- InGaZnO4 in a low-density amorphous state at 5.53 g/cm³, In atom (neighbours O at 2.07, 2.11, 2.12, 2.18 and 2.24 Å; H at 2.43 Å; nearest metal Zn at 3.05 Å; 2.43 Å from the defect) at interstitial H (charge 0; as H on metal; nearest metals Zn at 1.8 Å, In at 2.4 Å, Zn at 2.5 Å, In at 2.9 Å and Ga at 3.2 Å): HSE06 on r2SCAN geometries (remark: a learned potential made the glass; this method's Ga and In couplings were 30 to 70% too small in two measured radicals; the isotropic part lacks core polarization; this form is never the stable one in HSE06) isotropic hyperfine interaction with the indium-115 nucleus -113 MHz, ¹¹⁵In hyperfine coupling tensor principal component (smallest in magnitude) -109 MHz, A_mid(¹¹⁵In) (hyperfine principal value of intermediate magnitude) -115 MHz, largest-magnitude principal value of the ¹¹⁵In hyperfine tensor -116 MHz